Simulation summary

With LDA, we obtain for Ba4SO3 [Pm-3m] (remark: doubtful: it includes the strain energy of another functional's geometry) an energy of mixing from BaO and BaS in the Fm-3m structure of 205.2 meV/atom. With PBE, we obtain for Ba2SO [P4/mmm] (remark: doubtful: it includes the strain energy of another functional's geometry) an energy of mixing from BaO and BaS in the Fm-3m structure of 199.0 meV/atom.